crystal, system, theory, remark, deformation energy of the substrate [eV], adsorbate contribution to the deformation energy [eV], "interaction energy (E_int) of the distorted fragments, adsorbate and surface [eV]", nonlocal vdW term of the adsorption energy [eV]
"acetic acid adsorbed on AlN(10-10), with one OH on each top Al and one H on each top N", "adsorbed as the whole molecule, 1.08 per square nanometre", r2SCAN+rVV10, "the surface is metastable, as it has a lower form", 0.40, 0.13, -1.43, -0.23